At the optB88-vdW//rev-vdW-DF2 level, the decomposition of CH3CH2OH* to CH2CH2OH* + H* on the (0001) surface of ruthenium precovered with ethylbenzene at 1.3 molecules per square nanometer (1.59 nm² cell, PhEt: ethylbenzene) (remark: the same calculation in rev-vdW-DF2 missed its lab check on clean surfaces' barriers; any barrier to entering the layer is left out) shows an energy of the transition state relative to the gas-phase reactant of 0.16 eV. At the DFT-r2SCAN level, a hydrogen–carbon defect pair (H_i–C_i) in diamond cubic silicon (q = 0, point group C1) shows a bond length C-H (at the defect, 64-site cell, one k-point) of 1.098 Å and a net spin moment of 1 μB.